* NbMoSe$_3$Te [P3m1], biaxially strained by -1.6% in the (0001) plane: DFT (LDA) volume 21.0 Å³ per atom
* TaNbO$_5$ [Pmn2$_1$]: DFT (PBEsol) mean electron effective mass 0.54 electron masses
* Ge$_3$Si [P3m1], biaxially strained by -0.75% in the (0001) plane: DFT (PBEsol) energy relative to the unstrained cell 1.492 meV/atom, mean in-plane stress, positive in tension -1.446 GPa
* alpha-Ti [P6$_3$/mmc], uniaxially strained by +1.5% along [1$\bar{1}$00], zero transverse strain: MEAM (force field) lowest optical phonon at the zone centre (negative if imaginary) 169.5 cm⁻¹
* NiAuSi$_2$ [Pmn2$_1$]: DFT (r2SCAN) density of states within about 0.2 eV of the Fermi level 0.332 states/eV per atom
* Rb$_2$PtF$_6$ [P$\bar{3}$m1]: DFT (PBE) density 4.971 g/cm³, mean distance to the nearest neighbour 2.213 Å, lattice constant a 6.092 Å, lattice constant c 4.989 Å, mean distance from the Rb site to its 12 nearest neighbours 3.091 Å [experimental value: a = 5.96, c = 4.83 Å (trigonal)]
* CoPdF$_4$ [Cmmm]: DFT (PBE) lattice constant a 6.982 Å, lattice constant b 7.031 Å, density 5.070 g/cm³, mean distance to the nearest neighbour 2.039 Å, longest distance from F to its first shell of neighbours 2.224 Å
* ZnO [P6$_3$/mmc]: DFT (LDA) energy relative to the wurtzite structure 286.1 meV/atom
* SbTiNbO6 [P-1], +0.5% biaxial strain in the (001) plane: DFT (PBEsol) volume 12.2 Å³ per atom
* RbKAl2F8 [Cmmm]: DFT (PBEsol) volume 13.5 Å³ per atom
* WMoO$_6$ [P4mm], under uniaxial strain of +1.6% in the [100] direction: MACE-MPA-0 (machine-learned potential) energy relative to the unstrained cell 2.129 meV/atom, uniaxial stress, positive in tension 2.957 GPa
* NaCl-type GaN, under uniaxial strain of -0.8% in the [111] direction: DFT (PBE) lattice constant a 4.260 Å, density 7.194 g/cm³, mean distance to the nearest neighbour 2.130 Å, shortest distance from N to its first shell of neighbours 2.130 Å, longest distance from N to its first shell of neighbours 2.130 Å, mean transverse strain 0.109 % [experimental value: unstrained GaN (hexagonal, P63mc): density 6.07 g/cm³]
* BaH$_2$ [Pnma], under uniaxial strain of +2.4% in the [100] direction: optB88-vdW energy relative to the unstrained cell 1.418 meV/atom, uniaxial stress, positive in tension 1.044 GPa
* bronze-phase TiO$_2$: DFT (r2SCAN) computed smallest direct gap 3.397 eV [experimental value: TiO2 (anatase, I41/amd): smallest direct gap 3.5 eV]
* Hf$_2$N$_2$O [P$\bar{3}$m1]: hybrid DFT (HSE06) computed smallest direct gap 3.111 eV
* trigonal Sb$_4$GeTe$_7$: rev-vdW-DF2 formation energy -0.12 eV per atom [experimental value: formation enthalpy -135.32 kJ/mol (layered tetradymite-like, 298 K, silver-saturated, extrapolated from 455-505 K, EMF of galvanic cells)]